First-principles data

Calculations on the decomposition of surface-bound CNC(CH₃)NC to surface-bound CNC(CH₂)NC and hydrogen adatom on Ru(0001) with optB88-vdW//rev-vdW-DF2 (remark: the same calculation in rev-vdW-DF2 missed its lab check) yield an Ea from the adsorbed reactant of 1.04 eV.

With rev-vdW-DF2, we obtain for the loss of H from cyclo[CH₂CHCHCHCHCH](a) to yield C₆H₆(a) + H(a) on Mo(321) (remark: this method missed its lab check) an Ea from the adsorbed reactant of 0.21 eV.